When a single Pt adatom on W(110) under 3% of biaxial tension is calculated with r2SCAN+rVV10, the nearest-neighbor W distance at the lowest-energy site is 2.52 angstrom, the perpendicular height over the clean surface's highest atom, in the most favorable site is 1.83 angstrom, the Bader charge q in the most favorable site is -0.85 e and the magnitude of the Hirshfeld atomic spin population N↑ − N↓ of the adatom at the minimum-energy site is 0.00 μ_B.